DFT results

Q: What does RPA@r2SCAN give for ordered AlTe0.75S0.25 (space group #221) (remark: doubtful: the cell and its end members may not have kept one structure)?
A: The AlTe–AlS mixing energy (Fm-3m endmembers as reference) is 66.09 meV per atom.